First-principles data

[PBEsol+SOC] Nb1 Ru2 (space group No. 139), fixed MoRu2 cell: density of states within about 0.2 eV of the Fermi energy = 0.890 states/eV per atom, mean Fermi speed = 4.080 10⁵ m/s
[PBE] rock-salt scandium monosulphide (space group No. 225): density of states within about 0.2 eV of the Fermi energy = 0.543 states/eV per atom, mean Fermi speed = 7.137 10⁵ m/s, Drude ħω_p (rms average over x, y and z) = 6.544 eV, product of resistivity and electron mean free path, averaged over directions = 8.600 10⁻¹⁶ Ω m²
[PBEsol] hcp lanthanum metal (space group No. 194): density of states within about 0.2 eV of the Fermi energy = 1.825 states/eV per atom, shear modulus (VRH average) = 13.05 GPa, isotropic Young's modulus in the Voigt–Reuss–Hill (VRH) scheme = 33.72 GPa, stiffness matrix element C11 = 47.61 GPa, stiffness matrix element C12 = 10.60 GPa, stiffness matrix element C13 = 19.22 GPa [experiment: La (dhcp, P63/mmc): shear modulus 14.9 GPa; La (hexagonal, P63/mmc): Young's modulus 38.4 GPa (298 K)]
[LDA] Li2 Pt1 Sb1 (space group No. 216): density of states within about 0.2 eV of the Fermi energy = 0.293 states/eV per atom, mean Fermi speed = 8.494 10⁵ m/s
[revPBE] anti-NiAs-type niobium mononitride, under 12 GPa pressure: density of states within about 0.2 eV of the Fermi energy = 0.199 states/eV per atom, mean Fermi speed = 4.626 10⁵ m/s
[PBE] C3 Mo1 W2 (space group No. 187): density of states within about 0.2 eV of the Fermi energy = 0.179 states/eV per atom
[vdW-DF-C09] C15 ZrMo2 (space group No. 227), under 5 GPa pressure: density of states within about 0.2 eV of the Fermi energy = 0.539 states/eV per atom
[PBEsol] VNbCB (space group P3m1), on the lattice of VNbCN: density of states within about 0.2 eV of the Fermi energy = 0.505 states/eV per atom, mean Fermi speed = 4.085 10⁵ m/s, Drude ħω_p (rms average over x, y and z) = 4.992 eV, Drude plasma frequency for light polarized in the basal plane = 5.200 eV, c-axis Drude plasma frequency = 4.545 eV, product of resistivity and electron mean free path, averaged over directions = 8.839 10⁻¹⁶ Ω m²
[r2SCAN+rVV10] Cu3 Pt1 (space group No. 221), under 4.5 GPa pressure (remark: doubtful): density of states within about 0.2 eV of the Fermi energy = 0.424 states/eV per atom, mean Fermi speed = 5.588 10⁵ m/s
[r2SCAN] L12 TiPd3 (space group No. 221) (remark: doubtful): density of states within about 0.2 eV of the Fermi energy = 0.316 states/eV per atom
[LDA] Pb1 Sr1 (space group No. 63): density of states within about 0.2 eV of the Fermi energy = 0.459 states/eV per atom
[optB86b-vdW] C1 Mo2 N2 Nb1 (space group No. 107): density of states within about 0.2 eV of the Fermi energy = 0.555 states/eV per atom
[r2SCAN] TiWRuC (space group P-6m2), on the lattice of TiWAlC: density of states within about 0.2 eV of the Fermi energy = 0.526 states/eV per atom
[r2SCAN+D3(BJ)-ATM] SrSi2 (space group P6/mmm): density of states within about 0.2 eV of the Fermi energy = 0.540 states/eV per atom, mean Fermi speed = 6.629 10⁵ m/s
[PBEsol] ZrTiSi4 (space group F222): density of states within about 0.2 eV of the Fermi energy = 0.350 states/eV per atom, Drude ħω_p (rms average over x, y and z) = 5.245 eV, product of resistivity and electron mean free path, averaged over directions = 12.42 10⁻¹⁶ Ω m²
[LDA] rock-salt HfC (space group Fm-3m), +1% biaxial strain in the (110) plane: density of states within about 0.2 eV of the Fermi energy = 0.147 states/eV per atom, Drude ħω_p (rms average over x, y and z) = 3.507 eV, product of resistivity and electron mean free path, averaged over directions = 27.47 10⁻¹⁶ Ω m²
[AM05] alpha-titanium (space group No. 194), under 3 GPa pressure: density of states within about 0.2 eV of the Fermi energy = 1.033 states/eV per atom
[r2SCAN] rock-salt lanthanum monoselenide (space group No. 225): density of states within about 0.2 eV of the Fermi energy = 0.608 states/eV per atom, mean Fermi speed = 6.815 10⁵ m/s, Drude ħω_p (rms average over x, y and z) = 5.472 eV, product of resistivity and electron mean free path, averaged over directions = 12.06 10⁻¹⁶ Ω m²
[PBE] Ge1 Sn2 (space group No. 225): density of states within about 0.2 eV of the Fermi energy = 0.402 states/eV per atom, mean Fermi speed = 9.003 10⁵ m/s
[PBEsol] Ir2 Pt1 Rh1 (space group No. 99): density of states within about 0.2 eV of the Fermi energy = 1.051 states/eV per atom, mean Fermi speed = 4.951 10⁵ m/s, shear modulus (VRH average) = 179.3 GPa, isotropic Young's modulus in the Voigt–Reuss–Hill (VRH) scheme = 456.3 GPa, stiffness matrix element C11 = 618.5 GPa, stiffness matrix element C12 = 159.5 GPa
[PBEsol] AlB2-type LuB2 (space group P6/mmm): density of states within about 0.2 eV of the Fermi energy = 0.288 states/eV per atom, mean Fermi speed = 6.907 10⁵ m/s, shear modulus (VRH average) = 185.8 GPa, isotropic Young's modulus in the Voigt–Reuss–Hill (VRH) scheme = 419.0 GPa, stiffness matrix element C11 = 453.1 GPa, stiffness matrix element C12 = 46.76 GPa
[LDA] TiNbN2 (space group P-3m1): density of states within about 0.2 eV of the Fermi energy = 0.379 states/eV per atom
[r2SCAN] CsCl-type MgLa, -1% [001] uniaxial strain: density of states within about 0.2 eV of the Fermi energy = 1.008 states/eV per atom, mean Fermi speed = 3.504 10⁵ m/s, Drude ħω_p (rms average over x, y and z) = 3.591 eV, Drude plasma frequency for light polarized in the basal plane = 3.630 eV, c-axis Drude plasma frequency = 3.511 eV, product of resistivity and electron mean free path, averaged over directions = 15.81 10⁻¹⁶ Ω m²
[PBEsol] B2 CaCd (space group No. 221): density of states within about 0.2 eV of the Fermi energy = 0.640 states/eV per atom, mean Fermi speed = 7.037 10⁵ m/s, shear modulus (VRH average) = 20.92 GPa, isotropic Young's modulus in the Voigt–Reuss–Hill (VRH) scheme = 52.65 GPa, stiffness matrix element C11 = 50.39 GPa, stiffness matrix element C12 = 29.27 GPa